Simulation summary

With RPBE ΔSCF on r²SCAN+rVV10 geometries, we obtain for a surface Mo atom (bonded to H and 10 Mo, and to Si of the adsorbate; 0.1 Å above the adsorbate-free surface's top heavy atom; one of 2 alike) beside reacted SiH2I2 (split into Si (on Mo), 2 × H (on Mo) and 2 × I (on Mo)) on clean Mo(110) (surface concentration Γ = 0.89 nm⁻²) (remark: its lab check passed, but had no case like this; other products may be lower) a Mo 3d5/2 BE (vs. E$_F$, one-point calibration to experiment) of 227.76 eV and a Mo 3d5/2 CLS relative to the substrate component of -0.14 eV.